{"compound": "an O vacancy with added S near the interface of SiO2 on Si0.75Ge0.25(001) strained to Si", "system": "0.3 Å into the Si0.75Ge0.25 from interface 1", "method": "HISS", "remark": "one site in one model; shallow levels aren't counted", "charge state stable throughout the band gap of Si0.75Ge0.25 [e]": 0.00}